First-principles data

We ran PET-MAD-S 1.6 (machine-learned potential) on Al1 Li1 Se2 (P-4m2) and found that its lowest q = 0 optical phonon frequency ν_opt (minus sign if imaginary) is 93.57 cm-1.
We ran GGA-PBEsol on Ca1 Ir1 La1 Zn1 (Amm2) and found that its lowest q = 0 optical phonon frequency ν_opt (minus sign if imaginary) is 78.42 cm-1, its dimensionless electron–phonon coupling λ_el-ph is 0.412 and its mean free path of electrons at room temperature is 4.806 nm.
We ran GGA-PBEsol on CsNaMg2P2 (P4mm) and found that its lowest q = 0 optical phonon frequency ν_opt (minus sign if imaginary) is 69.66 cm-1.
We ran PET-MAD-S 1.6 (machine-learned potential) on Ba2SrPbS4 (P2/m) and found that its lowest q = 0 optical phonon frequency ν_opt (minus sign if imaginary) is 30.85 cm-1.
When ordered ZnS0.2Se0.8 (I-4m2) is calculated with PET-MAD-S 1.6 (machine-learned potential), the lowest q = 0 optical phonon frequency ν_opt (minus sign if imaginary) is 55.46 cm-1, the lattice thermal conductivity (κ_xx + κ_yy + κ_zz)/3 at room temperature is 15.95 W/(m·K), the lattice thermal conductivity κ_⊥ (normal to c) at room temperature is 17.82 W/(m·K) and the average lattice thermal conductivity of the isotopically pure crystal at room temperature is 16.69 W/(m·K).
When Ge1 O4 Ti1 (C2221) is calculated with GGA-PBEsol, the lowest q = 0 optical phonon frequency ν_opt (minus sign if imaginary) is -40.69 cm-1.
We ran GGA-PBEsol on Ag3 Au1 La2 (Pmm2) and found that its lowest q = 0 optical phonon frequency ν_opt (minus sign if imaginary) is 54.13 cm-1.
We ran HSE on AgInGeSe4 (I-4) and found that its lowest q = 0 optical phonon frequency ν_opt (minus sign if imaginary) is 46.86 cm-1.
When Br1 Cl1 S2 Sn3 (Cm) is calculated with LDA (remark: doubtful: it relaxed to a cell whose proportions differ from the given one's by over 8%), the lowest q = 0 optical phonon frequency ν_opt (minus sign if imaginary) is 48.53 cm-1.
We ran MACE-MPA-0 (machine-learned potential) on F1 Pd1 Se2 (C2221) (+3% uniaxial strain along [100]) and found that its lowest q = 0 optical phonon frequency ν_opt (minus sign if imaginary) is 40.65 cm-1.
When In1 N5 Sc2 Y2 (C2/m) is calculated with GGA-PBEsol, the lowest q = 0 optical phonon frequency ν_opt (minus sign if imaginary) is 95.56 cm-1.
We ran LDA on Al2SnSe (I-42d) and found that its lowest q = 0 optical phonon frequency ν_opt (minus sign if imaginary) is 66.31 cm-1.
When Ag2 Br2 Cl2 Hg1 (C2) (+1.12% shear strain between [001] and [010]) is calculated with GGA-PBEsol, the lowest q = 0 optical phonon frequency ν_opt (minus sign if imaginary) is 20.44 cm-1.
When As1 Li1 Ru1 Ti1 (F-43m) is calculated with optPBE-vdW, the lowest q = 0 optical phonon frequency ν_opt (minus sign if imaginary) is 191.1 cm-1.
When C15 LaIr2 is calculated with GGA-PBEsol, the lowest q = 0 optical phonon frequency ν_opt (minus sign if imaginary) is 57.21 cm-1.
We ran GGA-PBEsol on Al1 Cu1 Li1 Sc1 (F-43m) and found that its lowest q = 0 optical phonon frequency ν_opt (minus sign if imaginary) is 196.7 cm-1.
We ran GGA-PBEsol on ordered HgSn0.5Ge0.5P2 (I-4) (on the lattice of Hg2SnSiP4) and found that its lowest q = 0 optical phonon frequency ν_opt (minus sign if imaginary) is 35.19 cm-1.
When Pb1 Si2 Sn3 (Imm2) (+2.4% biaxial strain in the (100) plane) is calculated with r²SCAN, the lowest q = 0 optical phonon frequency ν_opt (minus sign if imaginary) is 35.46 cm-1.
When In2 Rh1 Sc3 (P4/mmm) is calculated with HSE, the lowest q = 0 optical phonon frequency ν_opt (minus sign if imaginary) is 68.55 cm-1.
We ran SevenNet-0 (machine-learned potential) on Fe3 Ge1 (Pm-3m) (-3% uniaxial strain along [111], other dimensions held) and found that its lowest q = 0 optical phonon frequency ν_opt (minus sign if imaginary) is 67.93 cm-1.
We ran PET-OMAD-S (machine-learned potential) on Pd1 Sb3 Zr2 (P-4m2) and found that its lowest q = 0 optical phonon frequency ν_opt (minus sign if imaginary) is 64.00 cm-1.
When Fr1 Se2 Y1 (R-3m) (-0.8% uniaxial strain along [11-20]) is calculated with GGA-PBEsol, the lowest q = 0 optical phonon frequency ν_opt (minus sign if imaginary) is 48.57 cm-1.
When La2 O3 (Pnma) is calculated with r2SCAN+D3(BJ)-ATM, the lowest q = 0 optical phonon frequency ν_opt (minus sign if imaginary) is 41.60 cm-1, the one-third of the trace of the high-frequency dielectric tensor is 4.718 and the zero-frequency electronic refractive index (directional average) is 2.172. As measured, La2 O3 (P-3m1) has an electronic permittivity of 4 (from refractive index squared). As measured, La2 O3 (phase not stated) has a refractive index of 1.88 (at 525 nm, approximate, for 500-550 nm).
We ran HSE on Ba4 Pt1 (Pm-3m) and found that its lowest q = 0 optical phonon frequency ν_opt (minus sign if imaginary) is 43.41 cm-1.